DFT results

Crystal	Space group	System	Method	Remark	Top optical phonon [cm⁻¹]
trigonal LiTlZrF6	P312	+3% equibiaxial strain in (0001)	DFT (PBEsol)	without LO-TO splitting	560
monoclinic NaLiH4O2BrI	Pm	at 4 GPa	DFT (r2SCAN)	without LO-TO splitting	3527
L12 FePd3	-	at 7.5 GPa	MACE-MPA-0 (machine-learned potential)	without LO-TO splitting	227
tetragonal Sr2Mn2OTe2F2	I4/mmm	-1% [110] uniaxial strain	hybrid DFT (HSE06)	without LO-TO splitting	373
CrB-type yttrium monosilicide	Cmcm	ε = -4.5% along [010], all other strain components zero	optPBE-vdW	without LO-TO splitting	361
tetragonal SrMg2Bi2	I4/mmm	under biaxial strain of +2% in the (001) plane, other dimensions fixed	hybrid DFT (HSE06)	without LO-TO splitting	241
orthorhombic AuSnSb2	Cmmm	at 0.5 GPa	hybrid DFT (HSE06)	without LO-TO splitting	138
tetragonal Ag2ZnGeTe4	I-4	-	BEEF-vdW	without LO-TO splitting	199
monoclinic CrW2	C2/m	lattice parameters set to VW2 values	DFT (PBEsol)	without LO-TO splitting	267
tetragonal FePt2Ni	P4/mmm	-1.5% [001] uniaxial strain	HSEsol	without LO-TO splitting	250
orthorhombic GaAl3P2As2	Pmm2	at 3 GPa	DFT (PBEsol)	without LO-TO splitting	452
tetragonal RbNaCa2AsSb	P4mm	-	DFT (r2SCAN)	without LO-TO splitting	217
orthorhombic Y2Mn2CoCuGe4	C222	-	MACE-MPA-0 (machine-learned potential)	without LO-TO splitting	252
monoclinic Au2Ge2BiSb	Pm	+1% [001] uniaxial strain	DFT (PBEsol)	without LO-TO splitting	158
tetragonal CrNi3Zn2	P4/mmm	lattice parameters set to MoNi3Zn2 values	hybrid DFT (HSE06)	without LO-TO splitting	258
tetragonal Lu4NbV3Si4	I-42m	-	DFT (PBEsol)	without LO-TO splitting	364